Simulation summary

At the r2SCAN+rVV10 level, the etch step (*Si)2Si(OH)2 + H2O(g) + NH3(g) → (*Si)Si(OH)3 + *SiH + NH3(g) (H2O breaking the Si-Si back bond, with NH3 as the proton's relay; once the site has reacted with 1 H2O) on Si(100)-(2×1), with one H on each dimer atom (1.18 nm² cell) (remark: the saddle covers only part of the step) shows a zero-point correction to the activation barrier (from the adsorbed state) of -0.12 eV and a zero-point correction to the transition-state energy (relative to the separated reactants) of 0.07 eV.
At the r2SCAN+rVV10 level, the reaction H(g) + Cl* → HCl(g) (abstraction by a radical) at a surface Ge atom next to Ge on Cl-covered Si(001)-2×1 (2.36 nm² cell) shows a zero-point correction to the activation barrier (from the adsorbed state) of -0.02 eV, a zero-point correction to the transition-state energy (relative to the separated reactants) of 0.02 eV, a zero-point correction to the adsorption energy before reaction of 0.03 eV and a zero-point correction to the reaction energy (from the separated reactants to the separated products) of 0.14 eV.
At the r2SCAN+rVV10 level, the etch step (*O)3SiF + MeOH(g) → (*O)2SiF(OCH3) + *OH (MeOH breaking the Si-O back bond) on (101)-oriented α-cristobalite SiO2 with 4.9 single surface silanol groups per square nanometer (in-plane cell area of 1.63 nm²) shows a zero-point correction to the activation barrier (from the adsorbed state) of -0.10 eV, a zero-point correction to the transition-state energy (relative to the separated reactants) of -0.04 eV, a zero-point correction to the adsorption energy before reaction of 0.06 eV and a zero-point correction to the reaction energy (from the separated reactants to the product) of 0.05 eV.